First-principles data

r²SCAN predicts that Sc2CdGa3 [P3m1] has an enthalpy of formation of -0.54 eV/atom.

LDA gives tetragonal GaZn3 [I4/mmm] an enthalpy of formation of 0.05 eV/atom.

GGA-PBEsol gives monoclinic ordered Sn0.25Si0.625Ge0.125 [Pm] an enthalpy of formation of 0.13 eV/atom.

LDA gives rhombohedral Au3Sc4 [R-3m] (remark: doubtful: it includes the strain energy of another functional's geometry) an enthalpy of formation of -0.65 eV/atom.